Computed values

## intermetallic NbMo₃ (Fm3̄m, no. 225)
r²SCAN+rVV10 results
net magnetization: 0.00 Bohr magnetons per atom

## indium aluminum nitride In₃AlN₄ (Cm, no. 8)
r²SCANh results
net magnetization: 0.00 Bohr magnetons per atom

## copper magnesium indium telluride CuMgInTe₃ (Cm, no. 8)
r²SCAN+rVV10 results
net magnetization: 0.00 Bohr magnetons per atom

## Tl₄GeS₄ (Cc, no. 9)
r²SCAN+rVV10 results
net magnetization: 0.00 Bohr magnetons per atom

## scandium tin hydride ScSnH (P6̄m2, no. 187)
r²SCAN results
net magnetization: 0.00 Bohr magnetons per atom

## Ba4Ga2O7 (P21/c)
r²SCAN results
net magnetization: 0.00 Bohr magnetons per atom

## Ce3Pt3Bi4 (I-43d)
r²SCAN results
remark: the magnetic order is undecided
net magnetization: 0.08 Bohr magnetons per atom

## calcium cadmium oxide CaCdO₂ (Pmma, no. 51)
HSE06 results
net magnetization: 0.00 Bohr magnetons per atom

## sodium indium aluminum telluride Na₂InAlTe₄ (I4̄, no. 82)
HSEsol results
net magnetization: 0.00 Bohr magnetons per atom

## CdCu₂GeTe₃S (Cm, no. 8)
HSE06 results
net magnetization: 0.00 Bohr magnetons per atom

## intermetallic V₇Pd (Im3̄m, no. 229)
r²SCAN results
net magnetization: 0.00 Bohr magnetons per atom

## SnHgCu₂Te₂Se₂ (C2, no. 5)
r²SCAN+rVV10 results
net magnetization: 0.00 Bohr magnetons per atom

## cobalt aluminum oxide CoAl₃O₆ (R3, no. 146)
r²SCAN results
net magnetization: 0.00 Bohr magnetons per atom

## intermetallic BaCuBi (P6₃/mmc, no. 194)
r²SCAN results
net magnetization: 0.00 Bohr magnetons per atom

## orthorhombic Y2TiO5 (Pnma)
r²SCAN results
net magnetization: 0.00 Bohr magnetons per atom

## vanadium ruthenium germanide V₂RuGe (Ama2, no. 40)
r²SCAN results
net magnetization: 0.00 Bohr magnetons per atom

## AlAsO₃ (Pnma, no. 62)
HSE06 results
net magnetization: 0.00 Bohr magnetons per atom

## nickel tungsten oxide NiWO₄ (P2₁/c, no. 14)
r²SCAN results
net magnetization: 0.00 Bohr magnetons per atom

## SnGa₄Sb₂Se (I4̄2m, no. 121)
HSE06 results
net magnetization: 0.00 Bohr magnetons per atom

## B3 SrSe
r²SCAN+rVV10 results
net magnetization: 0.00 Bohr magnetons per atom

## InSeO₄H (P1̄, no. 2)
HSE06 results
net magnetization: 0.00 Bohr magnetons per atom

## Zr4AlN2 (Cmcm)
r²SCAN results
net magnetization: 0.00 Bohr magnetons per atom

## TlSbF₆ (R3̄, no. 148)
r²SCAN+rVV10 results
net magnetization: 0.00 Bohr magnetons per atom

## Be2TeSe (I-42d)
HSE06 results
net magnetization: 0.00 Bohr magnetons per atom

## Si₃As₄ (P4̄3m, no. 215)
r²SCANh results
net magnetization: 0.00 Bohr magnetons per atom

## lithium magnesium arsenide LiMgAs (F4̄3m, no. 216)
r²SCAN results
net magnetization: 0.00 Bohr magnetons per atom

## La₅As₄S (Immm, no. 71)
r²SCAN results
net magnetization: 0.00 Bohr magnetons per atom

## HfV2O7 (Pa-3)
HSE06 results
net magnetization: 0.00 Bohr magnetons per atom

## K₂AsS₃ (C2/m, no. 12)
r²SCAN results
net magnetization: 0.00 Bohr magnetons per atom

## SrBa₂SeO₆ (Fm3̄m, no. 225)
r²SCAN results
net magnetization: 0.00 Bohr magnetons per atom

## vanadium oxide V₄O₉ (Pnma, no. 62)
r²SCAN+U results
remark: the magnetic order is undecided
net magnetization: 0.15 Bohr magnetons per atom

## cesium gadolinium molybdenum oxide CsGdMo₂O₈ (Pccm, no. 49)
r²SCAN+U results
remark: the magnetic order is undecided
net magnetization: 0.00 Bohr magnetons per atom